DFT results

According to DFT (LDA), the (100) surface of Zn5SSe2Te2 in I-4m2 (4.1 Å film) (remark: doubtful: it includes the strain energy of another functional's geometry) has a γ_surf of 0.47 J/m2.